DFT results

| compound | symmetry | system | method | remark | result |
|---|---|---|---|---|---|
| InGaZnO4 (indium gallium zinc oxide) | P2/m, monoclinic | Co atom occupying a Ga lattice site, Ga and Zn ordered in rows, charge +1, spin 3/2, about Cs symmetry, nucleus: O with 1 Ga at 1.93 Å, 1 Co at 1.96 Å and 2 Zn at 2.03 Å, 1.96 Å from the atom with the most spin | PBEsol on HSE06 geometries | the ground state is unsure | isotropic ¹⁷O HFCC -0.33 MHz; A_dip(¹⁷O) (A∥ = A_iso + 2A_dip) 1.53 MHz; nuclear quadrupole coupling constant of ¹⁷O -2.70 MHz; spin density integrated over the atom's Voronoi cell -0.037 electrons |
| α-quartz silicon(IV) oxide | - | complex formed by a C atom occupying a Si lattice site and a vacancy on the Si sublattice, charge 0, C1 symmetry, local vibrational mode: the 2nd highest of 5, in a phonon gap | r2SCAN | its lab check passed, but had no case like this; may depend on the cell's size and k-points | harmonic vibrational frequency 972 cm^-1; harmonic frequency with ¹³C substituted for ¹²C at the defect C atom 963 cm^-1; harmonic vibrational frequency with ¹⁸O substituted for ¹⁶O at the defect O atom 969 cm^-1 |